Computed values

[PBEsol+SOC] Sc2NbPt9 (space group P4/mmm): electronic DOS in a window of about ±0.4 eV centered on the Fermi energy = 0.404 states/eV per atom
[HSE06] ZrTiN2 (space group I41/amd), neutral N vacancy, 32-atom cell, from the pure elements (remark: doubtful: it includes the strain energy of another functional's geometry): formation enthalpy = 2.89 eV
[GGA-PBEsol] SrCa3Si2 (space group Pmc21): calculated bandgap = 0.31 eV
[HSE06] IrPd7 (space group Fm-3m), neutral palladium-site vacancy (next to 2 Ir and 10 Pd), in the iridium-rich limit, using a cell of 32 atoms (remark: doubtful: it includes the strain energy of another functional's geometry): formation enthalpy = 1.42 eV
[HSE06] NbNi2(001) surface (space group I4/mmm), 7.8 Å thick film: calculated bandgap = 0.00 eV
[GGA-PBEsol] Li3AcAsP (space group C2/m): directionally averaged hole effective mass (harmonic mean) = 0.370 m0, G_H = 40.78 GPa, polycrystalline Young's modulus (Hill) = 97.63 GPa, max. Γ phonon freq. (computed cell) = 426.9 cm-1, Li3AcP2–Li3AcAs2 mixing energy (P-3m1 endmembers as reference) = 2.181 meV atom⁻¹, ν_VRH = 0.197
[SG4] CsClF6 (space group R-3m) (remark: doubtful): directionally averaged hole effective mass (harmonic mean) = 6.675 m0
[rVV10] AlBrI2 (space group Cm), neutral iodine antisite on the bromine site, 36 atoms/cell: calculated max. energy gap near E_F = 2.147 eV, calculated HOMO-LUMO energy gap ΔE_HL = 2.147 eV